Computed values

* Ca4As2BrI (space group R-3m): DFT-LDA elastic Debye temperature θ_D 274.4 K